crystal & symmetry & case & method & result \\
\hline
tetragonal NiRh$_5$Ga$_4$ & P4/mmm & - & DFT (r2SCAN) & Ni 3d PDOS per atom integrated over occupied states 8.6; centre of gravity of the occupied Ni 3d states with respect to the Fermi energy -2.22 eV; Rh 4d PDOS per atom integrated over occupied states 8.4; centre of gravity of the occupied Rh 4d states with respect to the Fermi energy -3.05 eV; Ga 4s PDOS per atom integrated over occupied states 1.0; centre of gravity of the occupied Ga 4s states with respect to the Fermi energy -8.13 eV \\
Pd12AgSn3 & P4/mmm & 119Sn Mössbauer spectrum & DFT (r2SCAN) & mean isomer shift δ with respect to CaSnO$_3$ or SnO$_2$ 1.63 mm/s \\